Calculated properties

## Al(OH)3 (P212121), (110) surface
r²SCAN+rVV10 results
surface energy σ: 1.03 J/m²